First-principles data

crystal; space group; theory; remark; result; experimental value
HfTe6Cl6; Pbcm, no. 57; r²SCAN+rVV10; -; "average partial charge on hafnium by Bader partitioning 2.49 e; average partial charge on tellurium by Bader partitioning 0.26 e; average partial charge on chlorine by Bader partitioning -0.68 e"; -
LaScSi3; Cmcm, no. 63; r²SCAN; -; "modulus of elasticity in shear 55.0 GPa; E 138 GPa; Poisson ratio (ν) 0.26; mass per unit volume 4.40 g/cc; K 93.6 GPa; universal anisotropy index (5G_V/G_R + K_V/K_R − 6) 0.44"; -
Ti2Rh2In; P4/mbm; r²SCAN; -; density of states at the Fermi level 0.77 per eV per atom; -
Gd4N2Se3; C2/m, no. 12; r²SCAN; -; "n(Gd 5d) per atom summed over filled states 1.6; VBM-referenced center of mass of the occupied Gd 5d partial DOS -2.11 eV; n(Gd 4f) per atom summed over filled states 7.1; VBM-referenced center of mass of the occupied Gd 4f partial DOS -3.80 eV; n(N 2p) per atom summed over filled states 4.0; VBM-referenced center of mass of the occupied N 2p partial DOS -1.33 eV"; -
Mg3RhIr2In3; P-62m; r²SCAN; -; "average partial charge on magnesium by Bader partitioning 1.60 e; average partial charge on rhodium by Bader partitioning -1.24 e; average partial charge on iridium by Bader partitioning -1.99 e; average partial charge on indium by Bader partitioning 0.14 e"; -
Ba2IrPtGe; P4/nmm, no. 129; r²SCAN; -; "n(Ba 5p) per atom summed over filled states 6.0; occupied Ba 5p band center relative to the Fermi level -13.81 eV; n(Ir 5d) per atom summed over filled states 8.2; occupied Ir 5d band center relative to the Fermi level -3.08 eV; n(Pt 5d) per atom summed over filled states 9.5; occupied Pt 5d band center relative to the Fermi level -2.74 eV"; -
MnIrSb6; C2/m, no. 12; r²SCAN+rVV10; -; average volume per atom 25.7 Å³/atom; -
K6RuF12; R-3, no. 148; r²SCAN; -; "saturation magnetization 0.12 T; spin polarization at the Fermi level -100 %"; -
SbTe3; Pmmm, no. 47; r²SCAN+rVV10; elastically unstable; "elastic constant C44 -4.6 GPa; elastic constant C55 7.0 GPa; elastic constant C66 5.4 GPa"; -
Hf2NbFe; P4/mmm, no. 123; r²SCAN; -; "color coordinate L* 79; CIELAB a* 2; yellowness (b*) 7; CIELAB chroma C* 7"; -
CaFe3Si2O8(OH); P21/c; r²SCAN+U; -; "EFG V_zz (Ca) 2.81 ×10²¹ V/m²; asymmetry parameter of the electric field gradient at Ca 0.89; Ca NQCC (absolute value) 2.78 MHz; highest Ca NQR frequency 0.544 MHz; EFG V_zz (H) 3.14 ×10²¹ V/m²; asymmetry parameter of the electric field gradient at H 0.01"; -
MgNbIr2; P4/mmm, no. 123; r²SCAN; -; "real part of the dielectric function at 633 nm -2.2; ε″(633 nm) 22"; -
MnRh6Zn5; Cmmm, no. 65; r²SCAN; -; product of resistivity and electron mean free path along the least favourable axis 18.4 ×10⁻¹⁶ Ω m²; -
ZrTaNi6; P-6m2, no. 187; r²SCAN; -; "real part of the dielectric function at 633 nm 12; ε″(633 nm) 33"; -
TiPdAg; I4mm, no. 107; r²SCAN; -; "average partial charge on titanium by Bader partitioning 1.51 e; average partial charge on palladium by Bader partitioning -0.94 e; average partial charge on silver by Bader partitioning -0.57 e"; -
anti-CdI2-type dititanium oxide; -; r²SCAN; -; "color coordinate L* 76; CIELAB a* 1; yellowness (b*) 6; CIELAB chroma C* 6"; -
HfGeSe; P4/nmm; r²SCAN; -; "reflectance (λ = 450 nm) 43 %; reflectance (λ = 550 nm) 42 %; reflectance (λ = 633 nm) 39 %; reflectance (λ = 650 nm) 40 %"; -
Li5RuO6; C2/m, no. 12; r²SCAN; -; "saturation magnetization 0.12 T; spin polarization at the Fermi level 100 %"; -
Sc6Ag5Zn; Cmmm, no. 65; r²SCAN; -; density of states at the Fermi level 0.67 per eV per atom; -
BaLaAgTe2Se; Cmcm, no. 63; r²SCAN+rVV10; -; "avg. Bader vol. (Ag) 22.4 Å^3; avg. Bader vol. (Ba) 28.2 Å^3; avg. Bader vol. (La) 22.4 Å^3; avg. Bader vol. (Te) 43.0 Å^3; avg. Bader vol. (Se) 32.2 Å^3"; -
Pb2ZrTiO6; R3m; r²SCAN; -; "modulus of elasticity in shear 33.1 GPa; E 91.5 GPa; Poisson ratio (ν) 0.38; mass per unit volume 7.97 g/cc; K 129 GPa; universal anisotropy index (5G_V/G_R + K_V/K_R − 6) 8.3"; PbZr0.5Ti0.5O3 (alloy): shear modulus = 30 GPa (ceramic, sample possibly porous), bulk modulus = 76 GPa (ceramic, sample possibly porous)
CsV2MoO8; P-1, no. 2; r²SCAN+U; -; mean Mo spin magnetic moment including the spin polarization it induces 1 μB; -
YAsO3; R-3, no. 148; r²SCAN+rVV10; -; "avg. Bader vol. (Y) 14.1 Å^3; avg. Bader vol. (As) 17.8 Å^3; avg. Bader vol. (O) 16.5 Å^3"; -
CoMnFe(PO4)3; Pm, no. 6; r²SCAN+U shifted to the HSE06 gap; -; "index of refraction along b at a wavelength of 589 nm 1.94; RI at 589 nm (18° from the c axis) 1.98; principal refractive index at 589 nm (18° from a) 2.14"; -